Relaxed structures from a DFT study of interstitial Li at the threading edge (a-type) dislocation in AlN (P63mc)

They can include metastable forms and reference structures, such as a clean host or a free molecule. Learned potentials proposed many of the starting structures, and made any amorphous part.

The defect in the dipole's cell (Al340LiN340, charge +1), relaxed in r2SCAN:
681
Lattice="26.4386 0 -0.0002 1.6211 26.9622 -0.0001 0 0 9.9566" pbc="T T T"
Al 19.387 16.497 0
Al 16.455 16.717 0
Al 18.098 19.379 0.018
Al 15.094 19.536 0.002
Al 16.832 22.164 0.007
Al 18.694 24.735 0.002
Al 21.068 19.003 0.095
Al 19.794 22.159 0.184
N 9.005 9.052 1.82
N 22.247 16.172 1.847
N 23.625 18.933 1.835
N 22.155 0.129 1.903
N 18.886 0.192 1.906
N 25.455 0.222 1.9
N 2.346 0.397 1.897
N 15.553 0.395 1.902
N 5.668 0.577 1.898
N 12.24 0.582 1.901
N 8.957 0.664 1.901
N 20.55 2.811 1.897
N 23.781 2.805 1.897
N 0.613 2.903 1.897
N 17.3 2.906 1.9
N 3.93 3.075 1.897
N 13.991 3.096 1.9
N 7.29 3.29 1.9
N 10.638 3.307 1.902
N 18.998 5.516 1.895
N 22.176 5.462 1.892
N 25.362 5.492 1.892
N 2.147 5.611 1.896
N 15.79 5.649 1.9
N 5.44 5.829 1.904
N 12.501 5.878 1.907
N 8.989 6.24 1.932
N 20.665 8.178 1.885
N 23.728 8.157 1.883
N 26.785 8.237 1.882
N 17.626 8.294 1.886
N 3.35 8.423 1.879
N 14.646 8.489 1.882
N 6.234 8.713 1.856
N 11.781 8.771 1.855
N 22.211 10.861 1.877
N 25.2 10.896 1.874
N 19.234 10.962 1.88
N 1.71 11.076 1.875
N 16.304 11.172 1.883
N 4.614 11.334 1.87
N 13.401 11.398 1.873
N 7.505 11.6 1.856
N 10.501 11.622 1.857
N 23.705 13.544 1.865
N 20.749 13.606 1.873
N 26.625 13.725 1.87
N 17.854 13.865 1.886
N 3.088 13.985 1.874
N 14.934 14.065 1.881
N 6.011 14.211 1.869
N 12.001 14.246 1.872
N 9.004 14.299 1.868
N 25.126 16.344 1.858
N 1.564 16.642 1.873
N 19.404 16.556 1.894
N 16.468 16.743 1.888
N 4.5 16.852 1.874
N 13.515 16.9 1.882
N 7.494 16.966 1.874
N 10.513 16.981 1.877
N 21.066 19.2 1.922
N 26.395 19.283 1.866
N 18.094 19.403 1.896
N 2.9 19.484 1.875
N 5.925 19.612 1.879
N 12.056 19.645 1.885
N 15.098 19.55 1.89
N 8.989 19.667 1.882
N 24.045 21.749 1.908
N 19.982 21.99 1.938
N 27.39 22.017 1.893
N 16.857 22.143 1.9
N 4.182 22.191 1.889
N 7.373 22.298 1.889
N 10.54 22.326 1.89
N 13.697 22.274 1.893
N 22.113 24.398 1.92
N 25.483 24.486 1.906
N 2.398 24.692 1.897
N 18.721 24.674 1.907
N 15.425 24.845 1.902
N 5.694 24.862 1.894
N 8.947 24.961 1.895
N 12.178 24.956 1.897
Al 22.163 1.947 2.477
Al 18.911 2.01 2.478
Al 25.435 2.026 2.476
Al 2.305 2.19 2.476
Al 15.606 2.195 2.478
Al 5.64 2.379 2.477
Al 12.279 2.391 2.477
Al 8.964 2.479 2.477
Al 20.576 4.613 2.478
Al 23.774 4.607 2.478
Al 0.559 4.698 2.478
Al 17.366 4.71 2.479
Al 3.831 4.862 2.481
Al 14.101 4.889 2.481
Al 7.181 5.076 2.503
Al 10.737 5.105 2.497
Al 19.108 7.314 2.482
Al 22.191 7.258 2.48
Al 25.283 7.287 2.48
Al 1.917 7.402 2.482
Al 16.06 7.444 2.484
Al 4.922 7.595 2.484
Al 13.079 7.642 2.485
Al 7.762 7.905 2.488
Al 10.273 7.945 2.495
Al 23.717 9.944 2.479
Al 20.695 9.967 2.482
Al 26.727 10.027 2.478
Al 17.706 10.09 2.483
Al 3.247 10.218 2.477
Al 14.771 10.29 2.48
Al 6.149 10.491 2.472
Al 11.874 10.542 2.475
Al 9.008 10.75 2.471
Al 22.214 12.633 2.479
Al 19.236 12.745 2.484
Al 25.212 12.67 2.476
Al 1.713 12.865 2.474
Al 16.327 12.972 2.481
Al 4.618 13.122 2.473
Al 13.411 13.183 2.478
Al 7.528 13.35 2.476
Al 10.49 13.37 2.478
Al 23.73 15.293 2.476
Al 20.735 15.366 2.486
Al 26.648 15.503 2.471
Al 17.867 15.665 2.485
Al 3.097 15.776 2.474
Al 14.941 15.855 2.483
Al 6.026 15.984 2.476
Al 11.991 16.017 2.48
Al 9.006 16.067 2.477
Al 22.264 17.876 2.477
Al 25.108 18.106 2.458
Al 1.497 18.433 2.473
Al 19.505 18.37 2.506
Al 16.545 18.532 2.487
Al 4.45 18.635 2.474
Al 7.471 18.745 2.475
Al 13.546 18.683 2.481
Al 10.514 18.76 2.478
Al 22.696 20.445 2.471
Al 25.866 21.014 2.454
Al 18.396 21.173 2.489
Al 2.635 21.254 2.466
Al 15.23 21.334 2.476
Al 5.81 21.392 2.471
Al 12.099 21.43 2.476
Al 8.963 21.451 2.474
Al 23.839 23.571 2.473
Al 20.348 23.71 2.493
Al 27.225 23.799 2.471
Al 17.02 23.938 2.474
Al 4.091 23.975 2.472
Al 7.342 24.086 2.473
Al 10.557 24.117 2.475
Al 13.768 24.066 2.477
Al 22.134 26.249 2.477
Al 25.447 26.304 2.474
Al 2.343 26.484 2.474
Al 18.794 26.467 2.477
Al 15.476 26.646 2.476
Al 5.663 26.655 2.474
Al 8.947 26.76 2.474
Al 12.2 26.758 2.476
N 7.729 7.821 4.342
N 10.303 7.845 4.344
N 9.012 10.72 4.328
N 22.24 17.835 4.33
N 25.104 18.083 4.326
N 18.909 2.025 4.39
N 22.162 1.962 4.389
N 25.436 2.05 4.386
N 2.306 2.219 4.386
N 15.606 2.217 4.389
N 5.645 2.407 4.39
N 12.278 2.413 4.392
N 8.966 2.5 4.392
N 20.577 4.622 4.383
N 23.773 4.619 4.381
N 0.556 4.715 4.381
N 17.371 4.721 4.385
N 3.828 4.885 4.385
N 14.108 4.907 4.388
N 7.204 5.113 4.393
N 10.731 5.13 4.395
N 19.114 7.31 4.374
N 22.191 7.259 4.373
N 25.278 7.288 4.372
N 1.904 7.396 4.369
N 16.076 7.432 4.372
N 4.893 7.572 4.362
N 13.114 7.614 4.364
N 23.717 9.938 4.367
N 20.692 9.959 4.369
N 26.733 10.016 4.365
N 17.7 10.073 4.371
N 3.255 10.2 4.364
N 14.768 10.269 4.369
N 6.155 10.463 4.354
N 11.873 10.512 4.355
N 22.21 12.623 4.363
N 19.22 12.726 4.368
N 25.222 12.656 4.359
N 1.729 12.846 4.362
N 16.315 12.952 4.372
N 4.634 13.1 4.361
N 13.401 13.162 4.365
N 7.539 13.33 4.351
N 10.486 13.35 4.353
N 20.716 15.342 4.362
N 23.733 15.276 4.35
N 26.66 15.485 4.354
N 17.859 15.646 4.376
N 3.11 15.757 4.363
N 14.934 15.839 4.374
N 6.036 15.969 4.361
N 11.987 16.004 4.365
N 9.008 16.056 4.361
N 19.503 18.348 4.394
N 1.49 18.416 4.363
N 16.551 18.523 4.384
N 4.448 18.626 4.367
N 7.47 18.741 4.369
N 13.549 18.676 4.376
N 10.515 18.756 4.371
N 22.67 20.514 4.4
N 25.841 21.024 4.38
N 18.373 21.173 4.4
N 2.621 21.261 4.38
N 15.235 21.337 4.383
N 5.805 21.4 4.378
N 12.103 21.435 4.38
N 8.963 21.458 4.378
N 23.836 23.587 4.404
N 20.346 23.752 4.409
N 27.219 23.822 4.388
N 4.088 23.997 4.384
N 17.024 23.954 4.395
N 7.343 24.104 4.383
N 10.561 24.131 4.384
N 13.774 24.079 4.388
N 22.131 26.259 4.401
N 25.447 26.328 4.391
N 2.344 26.514 4.386
N 18.793 26.493 4.391
N 5.666 26.683 4.386
N 15.477 26.668 4.39
N 8.95 26.782 4.387
N 12.202 26.777 4.388
Al 5.43 5.84 4.941
Al 12.515 5.886 4.939
Al 8.995 6.299 4.862
Al 9.007 8.993 4.941
Al 23.596 18.888 4.927
Al 24.082 21.762 4.931
Al 18.884 0.226 4.967
Al 22.162 0.159 4.965
Al 25.464 0.257 4.964
Al 2.352 0.431 4.964
Al 15.544 0.431 4.968
Al 5.671 0.605 4.963
Al 12.234 0.609 4.965
Al 8.955 0.686 4.962
Al 20.551 2.833 4.965
Al 23.785 2.83 4.964
Al 0.617 2.932 4.962
Al 17.299 2.933 4.964
Al 3.931 3.105 4.96
Al 13.989 3.124 4.962
Al 7.29 3.321 4.954
Al 10.636 3.333 4.955
Al 19.003 5.526 4.963
Al 22.178 5.474 4.964
Al 25.36 5.506 4.962
Al 2.14 5.626 4.957
Al 15.799 5.659 4.958
Al 20.666 8.175 4.967
Al 23.729 8.155 4.966
Al 26.784 8.233 4.965
Al 17.628 8.284 4.968
Al 3.347 8.409 4.964
Al 14.652 8.471 4.966
Al 6.239 8.68 4.955
Al 11.776 8.732 4.957
Al 22.21 10.848 4.97
Al 19.225 10.943 4.971
Al 25.209 10.883 4.967
Al 1.724 11.057 4.964
Al 16.293 11.147 4.968
Al 4.63 11.31 4.961
Al 13.388 11.372 4.965
Al 7.52 11.57 4.96
Al 10.491 11.591 4.962
Al 23.713 13.524 4.97
Al 20.738 13.58 4.974
Al 26.644 13.702 4.963
Al 17.837 13.834 4.97
Al 3.108 13.96 4.962
Al 14.917 14.039 4.97
Al 6.028 14.189 4.963
Al 11.987 14.224 4.967
Al 9.006 14.281 4.963
Al 22.244 16.143 4.976
Al 25.137 16.319 4.96
Al 19.394 16.509 4.971
Al 1.578 16.616 4.962
Al 16.457 16.717 4.977
Al 4.512 16.833 4.965
Al 13.503 16.881 4.972
Al 7.497 16.953 4.966
Al 10.508 16.968 4.968
Al 21.102 19.108 5.001
Al 26.374 19.256 4.962
Al 18.095 19.378 4.996
Al 2.892 19.471 4.967
Al 15.093 19.538 4.977
Al 5.922 19.607 4.967
Al 12.051 19.64 4.971
Al 8.986 19.664 4.968
Al 27.395 22.032 4.956
Al 4.182 22.205 4.965
Al 16.821 22.168 4.972
Al 7.372 22.309 4.966
Al 10.537 22.335 4.968
Al 13.687 22.283 4.971
Al 22.129 24.435 4.979
Al 25.499 24.525 4.966
Al 2.404 24.724 4.965
Al 18.697 24.725 4.982
Al 5.697 24.887 4.965
Al 15.413 24.875 4.97
Al 8.947 24.98 4.965
Al 12.173 24.975 4.967
Al 19.838 22.107 5.063
N 6.235 8.713 6.834
N 11.781 8.771 6.834
N 9.005 9.052 6.798
N 4.614 11.334 6.848
N 7.506 11.6 6.834
N 10.501 11.622 6.835
N 23.704 13.545 6.843
N 26.628 13.719 6.848
N 6.011 14.211 6.847
N 9.004 14.299 6.846
N 22.244 16.181 6.832
N 25.136 16.33 6.835
N 23.658 18.868 6.786
N 26.406 19.284 6.848
N 22.155 0.127 6.882
N 18.886 0.189 6.884
N 25.458 0.225 6.878
N 2.348 0.399 6.875
N 15.55 0.397 6.88
N 5.668 0.578 6.876
N 12.238 0.585 6.879
N 8.956 0.665 6.879
N 20.55 2.81 6.876
N 23.781 2.805 6.875
N 0.614 2.904 6.875
N 17.301 2.906 6.879
N 3.931 3.076 6.875
N 13.99 3.097 6.878
N 7.289 3.291 6.879
N 10.637 3.308 6.88
N 18.998 5.515 6.873
N 22.176 5.462 6.87
N 25.361 5.492 6.871
N 2.147 5.612 6.874
N 15.79 5.648 6.878
N 5.44 5.829 6.882
N 12.5 5.878 6.885
N 8.989 6.24 6.91
N 20.665 8.178 6.863
N 23.728 8.157 6.861
N 26.784 8.237 6.86
N 17.626 8.293 6.864
N 3.351 8.422 6.857
N 14.646 8.488 6.86
N 22.211 10.86 6.855
N 25.2 10.895 6.852
N 19.234 10.961 6.859
N 1.711 11.074 6.853
N 16.304 11.17 6.861
N 13.401 11.398 6.851
N 20.749 13.604 6.852
N 17.851 13.859 6.864
N 3.088 13.985 6.852
N 14.933 14.064 6.859
N 12.001 14.246 6.85
N 19.394 16.535 6.867
N 1.566 16.64 6.852
N 16.466 16.742 6.867
N 4.502 16.852 6.852
N 13.513 16.9 6.86
N 7.494 16.966 6.853
N 10.512 16.981 6.855
N 21.043 19.189 6.87
N 18.078 19.407 6.879
N 2.908 19.487 6.853
N 5.928 19.613 6.857
N 12.053 19.646 6.863
N 15.091 19.553 6.868
N 8.989 19.667 6.86
N 24.176 21.775 6.856
N 19.91 22.006 6.855
N 27.427 22.028 6.863
N 4.192 22.194 6.866
N 16.804 22.167 6.87
N 7.374 22.299 6.867
N 10.537 22.327 6.868
N 13.683 22.278 6.871
N 22.116 24.382 6.902
N 25.496 24.497 6.884
N 2.404 24.698 6.874
N 18.708 24.68 6.889
N 5.696 24.864 6.872
N 15.416 24.854 6.879
N 8.947 24.962 6.873
N 12.175 24.958 6.875
Al 9.008 10.75 7.45
Al 22.247 17.895 7.449
Al 25.139 18.079 7.445
Al 19.482 18.33 7.447
Al 23.047 20.434 7.434
Al 25.944 21.029 7.44
Al 18.296 21.203 7.42
Al 2.653 21.257 7.446
Al 5.815 21.393 7.45
Al 23.868 23.581 7.449
Al 20.323 23.715 7.45
Al 27.237 23.807 7.448
Al 4.094 23.978 7.45
Al 22.162 1.946 7.455
Al 18.912 2.009 7.456
Al 25.436 2.028 7.455
Al 2.306 2.192 7.455
Al 15.605 2.196 7.456
Al 5.64 2.38 7.455
Al 12.278 2.393 7.456
Al 8.963 2.48 7.455
Al 20.576 4.613 7.457
Al 23.774 4.607 7.456
Al 0.56 4.698 7.456
Al 17.367 4.709 7.458
Al 3.832 4.863 7.459
Al 14.1 4.89 7.459
Al 7.181 5.077 7.482
Al 10.737 5.106 7.475
Al 19.108 7.313 7.461
Al 22.191 7.258 7.459
Al 25.283 7.287 7.458
Al 1.917 7.402 7.46
Al 16.06 7.444 7.463
Al 4.922 7.595 7.462
Al 13.079 7.642 7.463
Al 7.762 7.905 7.466
Al 10.273 7.945 7.473
Al 23.717 9.943 7.457
Al 20.695 9.967 7.46
Al 26.727 10.027 7.457
Al 17.706 10.089 7.461
Al 3.248 10.217 7.455
Al 14.77 10.289 7.458
Al 6.149 10.491 7.45
Al 11.874 10.542 7.453
Al 22.214 12.633 7.457
Al 19.235 12.743 7.461
Al 25.211 12.669 7.454
Al 1.715 12.862 7.453
Al 16.325 12.969 7.459
Al 4.619 13.121 7.451
Al 13.41 13.182 7.456
Al 7.528 13.349 7.454
Al 10.49 13.369 7.456
Al 23.729 15.295 7.453
Al 20.735 15.363 7.463
Al 26.655 15.493 7.45
Al 17.86 15.655 7.462
Al 3.1 15.775 7.452
Al 14.938 15.854 7.46
Al 6.027 15.983 7.454
Al 11.99 16.017 7.458
Al 9.006 16.066 7.456
Al 1.51 18.432 7.451
Al 16.532 18.53 7.468
Al 4.455 18.634 7.453
Al 7.472 18.744 7.454
Al 13.542 18.682 7.459
Al 10.513 18.759 7.456
Al 15.204 21.337 7.457
Al 12.092 21.431 7.455
Al 8.962 21.451 7.453
Al 17.004 23.953 7.453
Al 7.343 24.087 7.452
Al 10.556 24.119 7.454
Al 13.763 24.069 7.455
Al 22.134 26.244 7.455
Al 25.452 26.31 7.453
Al 2.346 26.488 7.453
Al 18.791 26.472 7.454
Al 5.664 26.657 7.452
Al 15.472 26.652 7.455
Al 8.947 26.761 7.453
Al 12.198 26.76 7.454
Li 20.697 20.722 7.931
N 25.278 7.288 9.35
N 1.904 7.396 9.347
N 4.893 7.572 9.34
N 13.114 7.614 9.343
N 7.729 7.821 9.32
N 10.303 7.845 9.322
N 23.717 9.938 9.345
N 20.692 9.959 9.348
N 26.733 10.016 9.343
N 17.7 10.073 9.349
N 3.254 10.2 9.342
N 14.768 10.268 9.347
N 6.155 10.463 9.332
N 11.872 10.512 9.333
N 9.012 10.72 9.307
N 22.21 12.624 9.342
N 19.219 12.725 9.346
N 25.223 12.656 9.337
N 1.728 12.847 9.34
N 4.634 13.101 9.339
N 13.4 13.162 9.344
N 7.539 13.33 9.329
N 10.485 13.35 9.331
N 20.714 15.342 9.34
N 23.736 15.275 9.325
N 26.658 15.487 9.334
N 3.109 15.758 9.341
N 6.036 15.97 9.339
N 11.986 16.005 9.344
N 9.008 16.056 9.339
N 22.247 17.836 9.311
N 25.092 18.091 9.312
N 1.488 18.416 9.34
N 4.447 18.626 9.346
N 7.47 18.741 9.347
N 10.516 18.756 9.35
N 22.694 20.536 9.289
N 18.413 21.176 9.35
N 18.909 2.026 9.368
N 22.162 1.962 9.367
N 25.436 2.05 9.364
N 2.307 2.219 9.364
N 15.606 2.219 9.367
N 5.646 2.406 9.369
N 12.278 2.413 9.371
N 8.966 2.5 9.37
N 20.577 4.623 9.361
N 23.773 4.619 9.36
N 0.556 4.715 9.36
N 17.371 4.721 9.363
N 3.828 4.885 9.364
N 14.108 4.907 9.366
N 7.204 5.113 9.372
N 10.731 5.13 9.373
N 19.114 7.31 9.352
N 22.191 7.259 9.352
N 16.076 7.432 9.35
N 16.314 12.95 9.351
N 17.855 15.642 9.354
N 14.934 15.839 9.351
N 19.494 18.339 9.351
N 16.552 18.525 9.363
N 13.55 18.676 9.354
N 25.841 21.03 9.369
N 2.62 21.262 9.361
N 15.244 21.336 9.365
N 5.805 21.401 9.357
N 12.106 21.435 9.36
N 8.964 21.458 9.357
N 23.839 23.59 9.377
N 20.342 23.741 9.374
N 27.22 23.822 9.366
N 4.088 23.997 9.363
N 17.026 23.95 9.374
N 7.343 24.104 9.361
N 10.561 24.131 9.362
N 13.775 24.079 9.366
N 22.129 26.259 9.377
N 25.448 26.329 9.371
N 2.344 26.514 9.365
N 18.793 26.498 9.368
N 5.666 26.683 9.365
N 15.477 26.667 9.37
N 8.95 26.782 9.365
N 12.202 26.777 9.367
Al 8.995 6.298 9.84
Al 18.885 0.228 9.947
Al 22.161 0.16 9.944
Al 25.465 0.257 9.943
Al 2.352 0.431 9.943
Al 15.544 0.433 9.947
Al 5.671 0.604 9.941
Al 12.234 0.609 9.943
Al 8.955 0.686 9.941
Al 20.551 2.833 9.944
Al 23.785 2.83 9.942
Al 0.617 2.932 9.941
Al 17.299 2.934 9.942
Al 3.931 3.105 9.939
Al 13.989 3.125 9.94
Al 7.29 3.32 9.933
Al 10.636 3.333 9.934
Al 19.003 5.527 9.941
Al 22.178 5.474 9.942
Al 25.36 5.506 9.94
Al 2.14 5.626 9.935
Al 15.799 5.659 9.936
Al 5.43 5.84 9.919
Al 12.514 5.886 9.918
Al 20.666 8.175 9.946
Al 23.729 8.155 9.944
Al 26.784 8.233 9.943
Al 17.628 8.284 9.946
Al 3.347 8.41 9.942
Al 14.652 8.47 9.945
Al 6.239 8.68 9.933
Al 11.776 8.732 9.935
Al 9.007 8.993 9.92
Al 22.21 10.848 9.948
Al 19.225 10.943 9.949
Al 25.209 10.883 9.945
Al 1.723 11.057 9.943
Al 16.293 11.146 9.947
Al 4.63 11.31 9.94
Al 13.388 11.372 9.944
Al 7.52 11.57 9.938
Al 10.491 11.591 9.94
Al 23.714 13.523 9.948
Al 26.643 13.704 9.942
Al 17.836 13.83 9.95
Al 3.108 13.96 9.941
Al 14.917 14.039 9.949
Al 6.028 14.189 9.941
Al 11.987 14.224 9.945
Al 9.006 14.281 9.941
Al 22.248 16.135 9.95
Al 25.134 16.322 9.941
Al 1.578 16.616 9.941
Al 4.511 16.833 9.944
Al 7.497 16.953 9.944
Al 10.508 16.968 9.946
Al 23.588 18.903 9.935
Al 26.373 19.257 9.945
Al 2.89 19.471 9.947
Al 5.921 19.607 9.946
Al 8.986 19.664 9.947
Al 27.393 22.034 9.948
Al 4.182 22.205 9.945
Al 7.372 22.308 9.945
Al 10.538 22.335 9.947
Al 25.499 24.526 9.946
Al 2.404 24.724 9.945
Al 5.697 24.887 9.944
Al 8.948 24.98 9.944
Al 12.174 24.975 9.946
Al 20.738 13.578 9.953
Al 13.502 16.881 9.951
Al 12.052 19.639 9.95
Al 24.069 21.779 9.951
Al 13.691 22.283 9.952
Al 22.126 24.437 9.954
Al 15.414 24.873 9.952
